Calculated properties

Q: What does PBEsol ΔSCF on r²SCAN+rVV10 geometries give for a surface O atom (bonded to H and Zr, and to Si of the adsorbate; 0.9 Å above the adsorbate-free surface's top heavy atom) beside reacted SiHCl3 (split into Cl2HSi (on O and Zr) and Cl (on Zr)) on OH-terminated m-ZrO₂(1̄11) (4.5 bridging OH nm⁻²) (0.75 nm⁻² coverage) (remark: its lab check passed, but had no case like this; other products may be lower)?
A: The O 1s XPS binding energy referred to the vacuum level of the surface before adsorption and calibrated to a single measured peak is 537.27 eV and the O 1s BE shift from the substrate signal is 2.44 eV.

Task: estimate the harmonic transition-state theory on rev-vdW-DF2 result for SiF₂* → SiF* + F* on Mo(111) (remark: this method missed its lab check on barriers).
Answer: log10 k_fwd (s⁻¹) at 200 °C 10.5, log10 k_fwd (s⁻¹) at 300 °C 10.9, log10 k_fwd (s⁻¹) at 400 °C 11.2, log10 k_b (s⁻¹ per site, unit coverages) at 300 °C 7.3 and common logarithm of the reaction probability per molecule striking the surface from the gas at 300 °C 0.0